Calculated properties

PET-OMat-S (machine-learned potential) run on hexagonal Pt2SrZn3 [P6/mmm, hexagonal] finished: shear modulus (Hill average) = 36.40 GPa, Young's modulus (Hill average) = 95.59 GPa, elastic constant C11 = 114.5 GPa, elastic constant C12 = 44.59 GPa, elastic constant C13 = 79.91 GPa, elastic constant C33 = 179.5 GPa
PET-MAD-S 1.6 (machine-learned potential) run on tetragonal N2V2WZr [I-4m2, tetragonal] finished: shear modulus (Hill average) = 117.7 GPa, Young's modulus (Hill average) = 305.1 GPa, highest zone-centre vibration of the computed cell = 633.5 cm⁻¹, energy relative to the P4mm order = -97.29 meV/atom, Poisson's ratio (Hill average) = 0.296, longitudinal speed of sound in a polycrystal = 6.555 km/s
PET-OMat-S (machine-learned potential) run on rhombohedral AuPd4 [R-3m, rhombohedral] finished: shear modulus (Hill average) = 37.65 GPa, Young's modulus (Hill average) = 104.5 GPa, energy relative to the I4/mmm structure = 9.53 meV/atom, Poisson's ratio (Hill average) = 0.388, longitudinal speed of sound in a polycrystal = 3.972 km/s, transverse speed of sound in a polycrystal = 1.699 km/s
SevenNet-l3i5 (machine-learned potential) run on ZnSc2Zr [P4/mmm] finished: shear modulus (Hill average) = 22.92 GPa, Young's modulus (Hill average) = 61.38 GPa, elastic constant C11 = 94.40 GPa, elastic constant C12 = 42.41 GPa, elastic constant C13 = 53.58 GPa, elastic constant C33 = 83.12 GPa